Relaxed structures from a DFT study of an adlayer of CH3O on Ir(100)

They can include metastable forms and reference structures, such as a clean host or a free molecule. Learned potentials proposed many of the starting structures, and made any amorphous part.

A slab (C8H24Ir80O8), relaxed in rev-vdW-DF2 with the first 48 atoms held:
120
Lattice="10.9144 0 0 0 10.9144 0 0 0 25" pbc="T T F"
Ir 0 0 6
Ir 2.729 0 6
Ir 5.457 0 6
Ir 8.186 0 6
Ir 0 2.729 6
Ir 2.729 2.729 6
Ir 5.457 2.729 6
Ir 8.186 2.729 6
Ir 0 5.457 6
Ir 2.729 5.457 6
Ir 5.457 5.457 6
Ir 8.186 5.457 6
Ir 0 8.186 6
Ir 2.729 8.186 6
Ir 5.457 8.186 6
Ir 8.186 8.186 6
Ir 1.364 1.364 7.929
Ir 4.093 1.364 7.929
Ir 6.822 1.364 7.929
Ir 9.55 1.364 7.929
Ir 1.364 4.093 7.929
Ir 4.093 4.093 7.929
Ir 6.822 4.093 7.929
Ir 9.55 4.093 7.929
Ir 1.364 6.822 7.929
Ir 4.093 6.822 7.929
Ir 6.822 6.822 7.929
Ir 9.55 6.822 7.929
Ir 1.364 9.55 7.929
Ir 4.093 9.55 7.929
Ir 6.822 9.55 7.929
Ir 9.55 9.55 7.929
Ir 0 0 9.859
Ir 2.729 0 9.859
Ir 5.457 0 9.859
Ir 8.186 0 9.859
Ir 0 2.729 9.859
Ir 2.729 2.729 9.859
Ir 5.457 2.729 9.859
Ir 8.186 2.729 9.859
Ir 0 5.457 9.859
Ir 2.729 5.457 9.859
Ir 5.457 5.457 9.859
Ir 8.186 5.457 9.859
Ir 0 8.186 9.859
Ir 2.729 8.186 9.859
Ir 5.457 8.186 9.859
Ir 8.186 8.186 9.859
Ir 4.093 1.344 11.816
Ir 9.55 1.344 11.816
Ir 1.364 1.378 11.809
Ir 6.822 1.378 11.809
Ir 1.364 4.073 11.816
Ir 4.093 4.107 11.809
Ir 6.822 4.073 11.816
Ir 9.55 4.107 11.809
Ir 1.364 6.836 11.809
Ir 4.093 6.801 11.816
Ir 6.822 6.836 11.809
Ir 9.55 6.801 11.816
Ir 1.364 9.53 11.816
Ir 6.822 9.53 11.816
Ir 4.093 9.564 11.809
Ir 9.55 9.564 11.809
Ir 2.773 0.007 13.678
Ir 5.413 0.007 13.677
Ir 8.23 0.007 13.677
Ir 10.87 0.007 13.677
Ir 0.044 2.735 13.678
Ir 2.684 2.736 13.677
Ir 5.501 2.735 13.677
Ir 8.142 2.735 13.677
Ir 2.773 5.464 13.678
Ir 5.413 5.464 13.677
Ir 8.23 5.464 13.678
Ir 10.87 5.464 13.677
Ir 0.044 8.193 13.677
Ir 2.684 8.193 13.677
Ir 5.502 8.193 13.678
Ir 8.141 8.193 13.677
O 4.092 2.613 15.253
O 9.549 2.612 15.253
O 1.363 5.342 15.253
O 6.821 5.34 15.253
O 4.092 8.069 15.253
O 9.549 8.07 15.253
O 1.364 10.798 15.253
O 6.821 10.799 15.253
H 1.361 1.849 15.986
H 6.819 1.85 15.987
H 4.09 4.579 15.986
H 9.547 4.577 15.986
H 1.36 7.307 15.987
H 6.817 7.305 15.986
H 4.09 10.034 15.986
H 9.547 10.036 15.986
C 1.365 0.799 16.342
C 6.823 0.8 16.342
C 4.093 3.529 16.342
C 9.55 3.527 16.342
C 1.364 6.258 16.342
C 6.822 6.256 16.342
C 4.094 8.985 16.342
C 9.549 8.986 16.342
H 2.273 0.622 16.945
H 7.73 0.622 16.945
H 10.456 3.35 16.947
H 4.999 3.351 16.946
H 2.27 6.08 16.946
H 7.73 6.08 16.945
H 5.001 8.807 16.945
H 8.645 8.805 16.95
H 10.454 8.807 16.948
H 0.464 0.617 16.952
H 5.921 0.618 16.952
H 3.19 3.347 16.951
H 8.647 3.346 16.951
H 0.461 6.075 16.951
H 5.921 6.073 16.953
H 3.192 8.803 16.952

A slab (C8H24Ir80O8), relaxed in rev-vdW-DF2 with the first 48 atoms held:
120
Lattice="10.9144 0 0 0 10.9144 0 0 0 25" pbc="T T F"
Ir 0 0 6
Ir 2.729 0 6
Ir 5.457 0 6
Ir 8.186 0 6
Ir 0 2.729 6
Ir 2.729 2.729 6
Ir 5.457 2.729 6
Ir 8.186 2.729 6
Ir 0 5.457 6
Ir 2.729 5.457 6
Ir 5.457 5.457 6
Ir 8.186 5.457 6
Ir 0 8.186 6
Ir 2.729 8.186 6
Ir 5.457 8.186 6
Ir 8.186 8.186 6
Ir 1.364 1.364 7.929
Ir 4.093 1.364 7.929
Ir 6.822 1.364 7.929
Ir 9.55 1.364 7.929
Ir 1.364 4.093 7.929
Ir 4.093 4.093 7.929
Ir 6.822 4.093 7.929
Ir 9.55 4.093 7.929
Ir 1.364 6.822 7.929
Ir 4.093 6.822 7.929
Ir 6.822 6.822 7.929
Ir 9.55 6.822 7.929
Ir 1.364 9.55 7.929
Ir 4.093 9.55 7.929
Ir 6.822 9.55 7.929
Ir 9.55 9.55 7.929
Ir 0 0 9.859
Ir 2.729 0 9.859
Ir 5.457 0 9.859
Ir 8.186 0 9.859
Ir 0 2.729 9.859
Ir 2.729 2.729 9.859
Ir 5.457 2.729 9.859
Ir 8.186 2.729 9.859
Ir 0 5.457 9.859
Ir 2.729 5.457 9.859
Ir 5.457 5.457 9.859
Ir 8.186 5.457 9.859
Ir 0 8.186 9.859
Ir 2.729 8.186 9.859
Ir 5.457 8.186 9.859
Ir 8.186 8.186 9.859
Ir 6.809 1.325 11.818
Ir 9.515 1.348 11.813
Ir 1.403 1.378 11.818
Ir 4.109 1.399 11.813
Ir 1.329 4.077 11.812
Ir 4.132 4.106 11.818
Ir 6.837 4.128 11.812
Ir 9.537 4.054 11.818
Ir 1.351 6.783 11.818
Ir 4.058 6.806 11.813
Ir 6.861 6.835 11.818
Ir 9.566 6.856 11.812
Ir 4.08 9.511 11.818
Ir 6.787 9.534 11.813
Ir 1.38 9.585 11.813
Ir 9.589 9.563 11.818
Ir 2.701 0.009 13.672
Ir 5.49 0.005 13.671
Ir 8.177 0.028 13.671
Ir 2.724 2.696 13.671
Ir 5.43 2.738 13.671
Ir 8.219 2.734 13.671
Ir 10.905 2.756 13.671
Ir 5.452 5.424 13.671
Ir 0.033 5.462 13.67
Ir 2.719 5.485 13.671
Ir 8.158 5.466 13.671
Ir 2.762 8.191 13.671
Ir 5.448 8.214 13.671
Ir 8.181 8.153 13.671
Ir 10.887 8.195 13.671
Ir 10.91 10.881 13.671
O 0.115 1.361 15.265
O 6.825 2.612 15.266
O 2.845 4.089 15.266
O 9.554 5.34 15.265
O 5.573 6.819 15.266
O 1.367 8.07 15.265
O 8.302 9.546 15.266
O 4.097 10.799 15.266
H 9.064 1.338 16.004
H 4.121 1.849 16.006
H 0.88 4.066 16.006
H 6.847 4.578 16.003
H 3.607 6.797 16.005
H 9.577 7.304 16.008
H 6.337 9.523 16.006
H 1.388 10.035 16.006
C 4.103 0.801 16.356
C 10.112 1.357 16.355
C 6.829 3.53 16.355
C 1.929 4.084 16.356
C 9.558 6.255 16.357
C 4.656 6.815 16.355
C 1.371 8.986 16.356
C 7.386 9.541 16.356
H 10.307 0.463 16.971
H 3.193 0.63 16.957
H 4.999 0.607 16.971
H 10.283 2.268 16.955
H 2.122 3.189 16.971
H 7.724 3.337 16.97
H 5.918 3.361 16.955
H 2.1 4.995 16.956
H 4.849 5.921 16.972
H 8.648 6.083 16.957
H 10.453 6.059 16.972
H 4.826 7.726 16.955
H 7.58 8.646 16.972
H 0.461 8.814 16.957
H 2.266 8.793 16.971
H 7.558 10.451 16.957

A slab (C9H27Ir80O9), relaxed in rev-vdW-DF2 with the first 48 atoms held:
125
Lattice="10.9144 0 0 0 10.9144 0 0 0 25" pbc="T T F"
Ir 0 0 6
Ir 2.729 0 6
Ir 5.457 0 6
Ir 8.186 0 6
Ir 0 2.729 6
Ir 2.729 2.729 6
Ir 5.457 2.729 6
Ir 8.186 2.729 6
Ir 0 5.457 6
Ir 2.729 5.457 6
Ir 5.457 5.457 6
Ir 8.186 5.457 6
Ir 0 8.186 6
Ir 2.729 8.186 6
Ir 5.457 8.186 6
Ir 8.186 8.186 6
Ir 1.364 1.364 7.929
Ir 4.093 1.364 7.929
Ir 6.822 1.364 7.929
Ir 9.55 1.364 7.929
Ir 1.364 4.093 7.929
Ir 4.093 4.093 7.929
Ir 6.822 4.093 7.929
Ir 9.55 4.093 7.929
Ir 1.364 6.822 7.929
Ir 4.093 6.822 7.929
Ir 6.822 6.822 7.929
Ir 9.55 6.822 7.929
Ir 1.364 9.55 7.929
Ir 4.093 9.55 7.929
Ir 6.822 9.55 7.929
Ir 9.55 9.55 7.929
Ir 0 0 9.859
Ir 2.729 0 9.859
Ir 5.457 0 9.859
Ir 8.186 0 9.859
Ir 0 2.729 9.859
Ir 2.729 2.729 9.859
Ir 5.457 2.729 9.859
Ir 8.186 2.729 9.859
Ir 0 5.457 9.859
Ir 2.729 5.457 9.859
Ir 5.457 5.457 9.859
Ir 8.186 5.457 9.859
Ir 0 8.186 9.859
Ir 2.729 8.186 9.859
Ir 5.457 8.186 9.859
Ir 8.186 8.186 9.859
Ir 1.365 1.343 11.778
Ir 4.131 1.365 11.815
Ir 6.816 1.4 11.813
Ir 9.511 1.364 11.813
Ir 1.358 4.056 11.812
Ir 4.042 4.085 11.802
Ir 6.819 4.104 11.772
Ir 9.595 4.087 11.802
Ir 4.104 6.812 11.835
Ir 9.543 6.813 11.836
Ir 1.365 6.85 11.789
Ir 6.814 9.506 11.843
Ir 1.361 9.56 11.841
Ir 4.113 9.565 11.835
Ir 9.526 9.562 11.83
Ir 6.826 6.813 11.869
Ir 5.446 5.471 13.642
Ir 5.407 0.028 13.693
Ir 8.222 0.023 13.661
Ir 5.43 2.698 13.675
Ir 8.188 2.698 13.651
Ir 0.001 2.776 13.651
Ir 2.731 2.772 13.658
Ir 2.755 5.457 13.661
Ir 8.208 5.468 13.653
Ir 10.889 5.464 13.666
Ir 0.079 8.188 13.693
Ir 2.659 8.189 13.688
Ir 0.004 10.868 13.667
Ir 2.73 10.865 13.68
Ir 5.409 8.168 13.767
Ir 8.244 8.176 13.766
O 2.561 1.38 15.214
O 10.698 1.39 15.2
O 5.532 4.145 15.242
O 8.127 4.087 15.233
O 6.857 10.846 15.235
O 1.363 5.333 15.268
O 3.933 7.96 15.336
O 9.713 8.062 15.347
O 6.84 8.212 15.342
H 6.687 6.194 15.903
H 9.703 10.073 15.934
H 10.068 4.039 16.02
H 1.349 7.286 16.033
H 6.845 1.833 16.119
H 3.614 4.157 16.076
H 4.351 9.864 16.084
H 4.416 1.491 16.152
C 9.013 4.114 16.342
C 6.892 7.189 16.33
C 6.957 0.764 16.379
C 3.343 1.408 16.392
C 4.671 4.322 16.356
C 1.353 6.233 16.37
C 3.901 8.909 16.398
C 9.752 9.059 16.365
C 0.178 1.391 16.562
H 4.78 5.355 16.726
H 2.854 9.079 16.702
H 0.821 0.527 16.783
H 7.945 0.604 16.842
H 0.719 2.319 16.804
H 7.898 7.173 16.777
H 8.866 5.062 16.885
H 10.696 8.943 16.927
H 3.159 0.489 16.97
H 3.03 2.272 17
H 8.765 3.268 17.006
H 0.446 6.042 16.969
H 2.253 6.051 16.981
H 8.897 8.915 17.046
H 6.174 0.466 17.099
H 4.974 3.616 17.148
H 6.152 7.421 17.114
H 10.183 1.332 17.19
H 4.464 8.5 17.256

A slab (C9H27Ir80O9), relaxed in rev-vdW-DF2 with the first 48 atoms held:
125
Lattice="10.9144 0 0 0 10.9144 0 0 0 25" pbc="T T F"
Ir 0 0 6
Ir 2.729 0 6
Ir 5.457 0 6
Ir 8.186 0 6
Ir 0 2.729 6
Ir 2.729 2.729 6
Ir 5.457 2.729 6
Ir 8.186 2.729 6
Ir 0 5.457 6
Ir 2.729 5.457 6
Ir 5.457 5.457 6
Ir 8.186 5.457 6
Ir 0 8.186 6
Ir 2.729 8.186 6
Ir 5.457 8.186 6
Ir 8.186 8.186 6
Ir 1.364 1.364 7.929
Ir 4.093 1.364 7.929
Ir 6.822 1.364 7.929
Ir 9.55 1.364 7.929
Ir 1.364 4.093 7.929
Ir 4.093 4.093 7.929
Ir 6.822 4.093 7.929
Ir 9.55 4.093 7.929
Ir 1.364 6.822 7.929
Ir 4.093 6.822 7.929
Ir 6.822 6.822 7.929
Ir 9.55 6.822 7.929
Ir 1.364 9.55 7.929
Ir 4.093 9.55 7.929
Ir 6.822 9.55 7.929
Ir 9.55 9.55 7.929
Ir 0 0 9.859
Ir 2.729 0 9.859
Ir 5.457 0 9.859
Ir 8.186 0 9.859
Ir 0 2.729 9.859
Ir 2.729 2.729 9.859
Ir 5.457 2.729 9.859
Ir 8.186 2.729 9.859
Ir 0 5.457 9.859
Ir 2.729 5.457 9.859
Ir 5.457 5.457 9.859
Ir 8.186 5.457 9.859
Ir 0 8.186 9.859
Ir 2.729 8.186 9.859
Ir 5.457 8.186 9.859
Ir 8.186 8.186 9.859
Ir 1.34 1.347 11.799
Ir 9.531 1.347 11.843
Ir 4.117 1.35 11.781
Ir 6.841 1.389 11.783
Ir 1.373 4.08 11.85
Ir 4.048 4.086 11.81
Ir 6.804 4.115 11.785
Ir 9.591 4.091 11.798
Ir 1.381 6.843 11.827
Ir 4.088 6.826 11.821
Ir 6.808 6.803 11.824
Ir 9.557 6.821 11.838
Ir 6.8 9.519 11.808
Ir 1.367 9.574 11.843
Ir 4.11 9.568 11.833
Ir 9.521 9.558 11.828
Ir 5.458 2.728 13.576
Ir 5.525 5.427 13.648
Ir 5.411 0.049 13.678
Ir 8.201 0.014 13.652
Ir 8.16 2.705 13.651
Ir 2.753 2.751 13.661
Ir 10.91 2.783 13.663
Ir 8.193 5.485 13.664
Ir 10.846 5.464 13.693
Ir 10.905 8.126 13.686
Ir 2.663 8.202 13.666
Ir 5.461 8.189 13.747
Ir 8.255 8.169 13.68
Ir 2.75 10.873 13.67
Ir 10.906 0.006 13.768
Ir 2.734 5.432 13.76
O 2.599 1.366 15.225
O 6.848 10.871 15.24
O 10.578 1.531 15.295
O 8.018 4.091 15.26
O 1.262 5.323 15.327
O 4.273 5.517 15.281
O 3.951 8.069 15.27
O 6.938 8.256 15.289
O 0.131 9.433 15.339
H 4.741 3.6 15.952
H 6.873 6.28 15.989
H 1.237 7.312 16.01
H 9.051 9.531 16.009
H 4.471 1.39 16.133
H 6.797 1.881 16.071
H 9.959 4.095 16.063
C 4.413 4.584 16.337
H 4.566 9.787 16.273
C 6.987 0.828 16.353
C 3.401 1.385 16.392
C 8.901 4.118 16.375
C 1.256 6.276 16.388
C 6.962 7.317 16.357
C 3.886 8.93 16.397
C 10.074 9.355 16.384
H 2.853 9.295 16.52
C 0.251 1.632 16.587
H 8.015 0.738 16.743
H 0.848 2.553 16.676
H 0.891 0.765 16.796
H 10.124 8.348 16.832
H 3.449 4.474 16.861
H 8.71 5.042 16.949
H 7.917 7.433 16.897
H 3.169 0.498 17.001
H 3.155 2.285 16.976
H 8.683 3.245 17.012
H 5.177 4.966 17.038
H 0.363 6.09 17.01
H 2.163 6.136 17
H 6.128 7.538 17.041
H 6.275 0.512 17.137
H 10.322 10.101 17.156
H 10.344 1.66 17.327
H 4.174 8.35 17.293

A slab (C9H27Ir80O9), relaxed in rev-vdW-DF2 with the first 48 atoms held:
125
Lattice="10.9144 0 0 0 10.9144 0 0 0 25" pbc="T T F"
Ir 0 0 6
Ir 2.729 0 6
Ir 5.457 0 6
Ir 8.186 0 6
Ir 0 2.729 6
Ir 2.729 2.729 6
Ir 5.457 2.729 6
Ir 8.186 2.729 6
Ir 0 5.457 6
Ir 2.729 5.457 6
Ir 5.457 5.457 6
Ir 8.186 5.457 6
Ir 0 8.186 6
Ir 2.729 8.186 6
Ir 5.457 8.186 6
Ir 8.186 8.186 6
Ir 1.364 1.364 7.929
Ir 4.093 1.364 7.929
Ir 6.822 1.364 7.929
Ir 9.55 1.364 7.929
Ir 1.364 4.093 7.929
Ir 4.093 4.093 7.929
Ir 6.822 4.093 7.929
Ir 9.55 4.093 7.929
Ir 1.364 6.822 7.929
Ir 4.093 6.822 7.929
Ir 6.822 6.822 7.929
Ir 9.55 6.822 7.929
Ir 1.364 9.55 7.929
Ir 4.093 9.55 7.929
Ir 6.822 9.55 7.929
Ir 9.55 9.55 7.929
Ir 0 0 9.859
Ir 2.729 0 9.859
Ir 5.457 0 9.859
Ir 8.186 0 9.859
Ir 0 2.729 9.859
Ir 2.729 2.729 9.859
Ir 5.457 2.729 9.859
Ir 8.186 2.729 9.859
Ir 0 5.457 9.859
Ir 2.729 5.457 9.859
Ir 5.457 5.457 9.859
Ir 8.186 5.457 9.859
Ir 0 8.186 9.859
Ir 2.729 8.186 9.859
Ir 5.457 8.186 9.859
Ir 8.186 8.186 9.859
Ir 6.847 1.346 11.838
Ir 1.35 1.387 11.776
Ir 4.143 1.357 11.802
Ir 9.513 1.356 11.809
Ir 4.082 4.08 11.838
Ir 6.832 4.102 11.817
Ir 9.546 4.103 11.825
Ir 1.377 6.777 11.836
Ir 4.073 6.837 11.835
Ir 6.82 6.83 11.836
Ir 9.574 6.832 11.831
Ir 6.812 9.539 11.775
Ir 9.573 9.528 11.791
Ir 1.383 9.571 11.786
Ir 4.058 9.557 11.819
Ir 1.362 4.09 11.856
Ir 0.017 0.001 13.566
Ir 8.199 0.024 13.645
Ir 0.057 2.687 13.65
Ir 2.729 2.733 13.647
Ir 10.881 8.226 13.647
Ir 5.45 0.041 13.665
Ir 5.399 2.728 13.678
Ir 5.522 5.466 13.688
Ir 8.1 5.475 13.694
Ir 5.455 8.137 13.68
Ir 8.18 8.149 13.659
Ir 2.774 8.219 13.69
Ir 2.736 10.886 13.679
Ir 8.186 2.706 13.765
Ir 2.775 5.447 13.769
Ir 10.868 5.459 13.755
O 1.31 8.143 15.234
O 5.633 9.557 15.22
O 8.446 9.585 15.208
O 2.56 1.404 15.279
O 6.708 2.613 15.326
O 9.72 2.724 15.299
O 4.238 5.231 15.331
O 9.397 5.397 15.313
O 1.338 5.5 15.336
H 9.987 0.72 15.856
H 9.416 7.399 15.926
H 1.59 3.512 15.951
H 6.754 4.598 16.004
H 4.498 1.4 16.081
H 3.771 9.643 16.145
H 1.254 10.072 16.055
H 3.72 7.083 16.15
C 9.833 1.725 16.301
C 1.272 4.493 16.34
C 9.368 6.378 16.343
C 3.447 1.556 16.381
C 6.718 3.563 16.387
C 4.26 6.159 16.412
C 1.187 9.007 16.352
C 4.842 9.572 16.393
C 8.028 9.668 16.562
H 0.232 4.397 16.688
H 5.306 6.404 16.661
H 7.413 10.565 16.724
H 3.344 2.578 16.783
H 0.21 8.823 16.829
H 7.45 8.775 16.844
H 8.915 1.716 16.913
H 10.704 1.968 16.936
H 8.428 6.254 16.909
H 5.802 3.427 16.986
H 7.607 3.383 17.015
H 10.228 6.223 17.015
H 5.033 8.651 16.967
H 5.14 10.437 17.006
H 1.988 8.767 17.075
H 3.16 0.83 17.162
H 1.919 4.798 17.18
H 8.93 9.73 17.2
H 3.783 5.685 17.288

A slab (C9H27Ir80O9), relaxed in rev-vdW-DF2 with the first 48 atoms held:
125
Lattice="10.9144 0 0 0 10.9144 0 0 0 25" pbc="T T F"
Ir 0 0 6
Ir 2.729 0 6
Ir 5.457 0 6
Ir 8.186 0 6
Ir 0 2.729 6
Ir 2.729 2.729 6
Ir 5.457 2.729 6
Ir 8.186 2.729 6
Ir 0 5.457 6
Ir 2.729 5.457 6
Ir 5.457 5.457 6
Ir 8.186 5.457 6
Ir 0 8.186 6
Ir 2.729 8.186 6
Ir 5.457 8.186 6
Ir 8.186 8.186 6
Ir 1.364 1.364 7.929
Ir 4.093 1.364 7.929
Ir 6.822 1.364 7.929
Ir 9.55 1.364 7.929
Ir 1.364 4.093 7.929
Ir 4.093 4.093 7.929
Ir 6.822 4.093 7.929
Ir 9.55 4.093 7.929
Ir 1.364 6.822 7.929
Ir 4.093 6.822 7.929
Ir 6.822 6.822 7.929
Ir 9.55 6.822 7.929
Ir 1.364 9.55 7.929
Ir 4.093 9.55 7.929
Ir 6.822 9.55 7.929
Ir 9.55 9.55 7.929
Ir 0 0 9.859
Ir 2.729 0 9.859
Ir 5.457 0 9.859
Ir 8.186 0 9.859
Ir 0 2.729 9.859
Ir 2.729 2.729 9.859
Ir 5.457 2.729 9.859
Ir 8.186 2.729 9.859
Ir 0 5.457 9.859
Ir 2.729 5.457 9.859
Ir 5.457 5.457 9.859
Ir 8.186 5.457 9.859
Ir 0 8.186 9.859
Ir 2.729 8.186 9.859
Ir 5.457 8.186 9.859
Ir 8.186 8.186 9.859
Ir 6.828 1.327 11.812
Ir 1.367 1.375 11.772
Ir 4.144 1.357 11.802
Ir 9.506 1.358 11.802
Ir 4.082 4.083 11.835
Ir 6.821 4.122 11.789
Ir 9.558 4.084 11.836
Ir 1.372 6.777 11.843
Ir 4.073 6.837 11.834
Ir 6.825 6.831 11.841
Ir 9.574 6.834 11.83
Ir 6.821 9.529 11.778
Ir 9.589 9.55 11.813
Ir 1.369 9.586 11.813
Ir 4.054 9.551 11.815
Ir 1.36 4.084 11.868
Ir 2.74 2.742 13.642
Ir 5.455 0.042 13.658
Ir 8.184 0.047 13.651
Ir 5.432 2.728 13.66
Ir 8.212 2.735 13.666
Ir 10.893 2.74 13.654
Ir 5.527 5.46 13.687
Ir 8.107 5.46 13.694
Ir 5.455 8.134 13.68
Ir 8.181 8.14 13.668
Ir 2.779 8.214 13.693
Ir 10.879 8.209 13.661
Ir 2.755 10.884 13.675
Ir 10.912 10.884 13.651
Ir 2.779 5.44 13.766
Ir 10.856 5.447 13.766
O 0.059 1.359 15.233
O 2.655 1.415 15.242
O 1.327 8.121 15.236
O 5.619 9.561 15.214
O 8.401 9.577 15.202
O 6.824 2.604 15.268
O 4.255 5.218 15.334
O 9.387 5.333 15.348
O 1.349 5.49 15.339
H 1.522 3.477 15.914
H 9.393 7.344 15.935
H 9.033 1.313 16.022
H 6.835 4.556 16.035
H 4.574 1.419 16.075
H 3.756 9.669 16.135
H 1.336 10.026 16.115
H 3.712 7.052 16.175
C 10.088 1.387 16.342
C 1.302 4.473 16.334
C 3.518 1.589 16.355
C 6.835 3.503 16.371
C 4.291 6.148 16.415
C 9.347 6.33 16.366
C 1.22 8.958 16.377
C 4.825 9.579 16.385
H 5.337 6.429 16.623
C 7.998 9.582 16.562
H 3.414 2.622 16.726
H 0.293 4.447 16.773
H 7.359 8.716 16.784
H 0.228 8.801 16.833
H 7.451 10.508 16.796
H 10.237 2.337 16.885
H 8.406 6.211 16.93
H 10.336 0.542 17.007
H 5.938 3.316 16.985
H 7.744 3.313 16.967
H 10.204 6.189 17.045
H 4.999 8.65 16.951
H 5.137 10.433 17.007
H 3.212 0.884 17.148
H 2.034 4.721 17.121
H 1.997 8.662 17.105
H 8.904 9.531 17.195
H 3.865 5.658 17.309

A slab (C10H30Ir80O10), relaxed in rev-vdW-DF2 with the first 48 atoms held:
130
Lattice="10.9144 0 0 0 10.9144 0 0 0 25" pbc="T T F"
Ir 0 0 6
Ir 2.729 0 6
Ir 5.457 0 6
Ir 8.186 0 6
Ir 0 2.729 6
Ir 2.729 2.729 6
Ir 5.457 2.729 6
Ir 8.186 2.729 6
Ir 0 5.457 6
Ir 2.729 5.457 6
Ir 5.457 5.457 6
Ir 8.186 5.457 6
Ir 0 8.186 6
Ir 2.729 8.186 6
Ir 5.457 8.186 6
Ir 8.186 8.186 6
Ir 1.364 1.364 7.929
Ir 4.093 1.364 7.929
Ir 6.822 1.364 7.929
Ir 9.55 1.364 7.929
Ir 1.364 4.093 7.929
Ir 4.093 4.093 7.929
Ir 6.822 4.093 7.929
Ir 9.55 4.093 7.929
Ir 1.364 6.822 7.929
Ir 4.093 6.822 7.929
Ir 6.822 6.822 7.929
Ir 9.55 6.822 7.929
Ir 1.364 9.55 7.929
Ir 4.093 9.55 7.929
Ir 6.822 9.55 7.929
Ir 9.55 9.55 7.929
Ir 0 0 9.859
Ir 2.729 0 9.859
Ir 5.457 0 9.859
Ir 8.186 0 9.859
Ir 0 2.729 9.859
Ir 2.729 2.729 9.859
Ir 5.457 2.729 9.859
Ir 8.186 2.729 9.859
Ir 0 5.457 9.859
Ir 2.729 5.457 9.859
Ir 5.457 5.457 9.859
Ir 8.186 5.457 9.859
Ir 0 8.186 9.859
Ir 2.729 8.186 9.859
Ir 5.457 8.186 9.859
Ir 8.186 8.186 9.859
Ir 1.359 1.316 11.828
Ir 4.07 1.383 11.818
Ir 6.818 1.38 11.818
Ir 9.569 1.387 11.823
Ir 1.36 4.093 11.772
Ir 4.055 4.088 11.812
Ir 6.82 4.097 11.768
Ir 9.585 4.088 11.81
Ir 4.115 6.804 11.829
Ir 9.52 6.802 11.831
Ir 1.359 6.855 11.794
Ir 4.099 9.552 11.813
Ir 6.822 9.552 11.829
Ir 9.545 9.552 11.815
Ir 6.816 6.823 11.86
Ir 1.368 9.548 11.851
Ir 2.791 2.732 13.637
Ir 2.762 5.462 13.647
Ir 5.533 0.031 13.668
Ir 8.111 0.037 13.667
Ir 5.469 2.688 13.66
Ir 8.178 2.692 13.671
Ir 10.833 2.738 13.664
Ir 5.458 5.487 13.658
Ir 8.183 5.483 13.668
Ir 10.858 5.46 13.666
Ir 0.077 8.146 13.683
Ir 2.66 8.142 13.687
Ir 8.202 8.184 13.749
Ir 2.782 10.909 13.746
Ir 10.879 10.906 13.743
Ir 5.438 8.188 13.754
O 1.386 2.688 15.124
O 5.23 4.103 15.212
O 8.006 4.094 15.243
O 1.365 5.278 15.211
O 1.385 0.059 15.331
O 4.008 8.231 15.299
O 9.643 8.279 15.276
O 4.256 10.841 15.301
O 9.413 10.801 15.274
O 6.823 8.211 15.385
H 6.845 10.258 15.847
H 4.107 1.897 15.986
H 3.918 6.259 15.973
H 9.824 6.345 15.979
H 9.8 1.774 16.05
H 9.864 4.12 16.185
H 0.668 9.228 16.229
H 1.405 7.035 16.334
C 4.166 7.271 16.335
C 9.527 7.342 16.331
C 6.818 9.269 16.338
C 9.416 0.792 16.363
C 4.311 0.877 16.354
C 8.785 4.105 16.42
H 2.423 9.549 16.431
C 1.425 10.011 16.381
C 1.479 2.772 16.53
C 1.385 5.938 16.456
C 5.609 4.135 16.576
H 8.384 0.905 16.738
H 5.212 7.269 16.672
H 8.482 7.297 16.67
H 5.32 0.849 16.8
H 6.195 3.241 16.838
H 2.394 3.32 16.805
H 6.205 5.034 16.792
H 0.609 3.309 16.938
H 5.899 9.201 16.944
H 1.513 1.762 16.964
H 8.549 3.21 17.018
H 8.523 4.995 17.016
H 0.495 5.647 17.034
H 2.273 5.611 17.017
H 7.702 9.171 16.99
H 3.568 0.6 17.121
H 10.051 0.377 17.166
H 4.691 4.155 17.197
H 3.505 7.556 17.171
H 10.176 7.671 17.162
H 1.217 10.537 17.334
